Calculated properties

CaGe3S4 in Pm, monoclinic | LDA (remark: doubtful: this method may have relaxed the cell to another structure than the given one) | isotropic shear modulus μ (Hill approximation) 32.58 GPa | Hill Young's modulus EH 80.66 GPa